| crystal | system | method | result |
|---|---|---|---|
| monoclinic (P21/c) ZrO2 with Gd on 6.25% of the cation sites and compensating vacancies on 1.56% of the O sites | clamped to the polar phase's (001) plane at 0% biaxial strain, in its own lowest orientation, one quasi-random Zr30Gd2O63 cell | r²SCAN+rVV10 | Q_Bader(Gd), mean 2.20 e; Q_Bader(Zr), mean 2.68 e; Q_Bader(O), mean -1.34 e |
| Gd-substituted m-phase Hf₀.₅Zr₀.₅O₂ (P21/c) with a Gd cation fraction of 6.25% and a compensating O-vacancy fraction of 1.56% | in-plane lattice fixed to the polar phase's (001) plane at -2% biaxial strain, most stable orientation of this phase, one Hf₁₅Zr₁₅Gd₂O₆₃ special quasirandom structure | r²SCAN+rVV10 | Q_Bader(Gd), mean 2.19 e; Q_Bader(Hf), mean 2.71 e; Q_Bader(Zr), mean 2.67 e; Q_Bader(O), mean -1.35 e |